Calculated properties

According to TASK, interstitial H near the interface of amorphous Al2O3 on amorphous SiO2 (0.3 Å into the amorphous SiO2 from interface 2, bonded to 1 O at charge +1, bonded to 1 Al at charge -1) (remark: one site in one model; its depth differs with its charge; the same calculation in HSE06 missed its lab check) has a defect level (+1/-1) above EV of a-Al₂O₃ of 3.08 eV.